Pb3C2Ge in P3m1, B substituting for C (site 2 of 2), 25% B | r²SCAN | density of electronic states g(E) within roughly 0.4 eV on either side of the Fermi level 0.218 states/eV per atom
In2Bi in P63/mmc, neutral Bi-on-In antisite (14-fold site), 36-atom cell | RPBE | density of electronic states g(E) within roughly 0.4 eV on either side of the Fermi level 0.455 states/eV per atom
TaNbAl6 in P4/mmm | optB88-vdW | density of electronic states g(E) within roughly 0.4 eV on either side of the Fermi level 0.158 states/eV per atom
Pt2SSe3 in Pm, Sb substituting for Pt (next to 2 S and 4 Se), 1 in 8 | rev-vdW-DF2 | density of electronic states g(E) within roughly 0.4 eV on either side of the Fermi level 0.269 states/eV per atom